Calculations on Pb2Bi2Te5 (P-3m1, No. 164) with r²SCAN+rVV10 yield a bulk elastic modulus of 29 GPa.
With r²SCAN, we obtain for V13Fe2 (P-1, No. 2) a Vzz at the Fe nucleus of 1.71 ×10²¹ V/m² and an asymmetry parameter η of the Fe EFG tensor of 0.51.
With r²SCAN+U+rVV10, we obtain for TlVCl4 (I4_1/amd, No. 141) a mean Bader atomic volume of thallium of 30.0 Å3, a mean Bader atomic volume of vanadium of 11.2 Å3 and a mean Bader atomic volume of chlorine of 35.3 Å3.
With r²SCAN+rVV10, we obtain for C14H15O22S4Sc3 (P-1, No. 2) a Bader partial charge averaged over Sc sites of 2.21 e, a Bader partial charge averaged over H sites of 0.44 e, a Bader partial charge averaged over C sites of 0.20 e, a Bader partial charge averaged over O sites of -1.35 e and a Bader partial charge averaged over S sites of 3.42 e.